Computed values

ZrCr6Ge6 in P6/mmm, No. 191, neutral carbon interstitial defect, 39 atoms/cell
functional: LDA
density of states within about 0.4 eV of the Fermi energy: 0.855 states/eV per atom

HfZr4TiN6 in Pm, No. 6, neutral nitrogen vacancy (next to 2 Hf, 1 Ti and 3 Zr), 24 atoms/cell
functional: AM05
density of states within about 0.4 eV of the Fermi energy: 0.358 states/eV per atom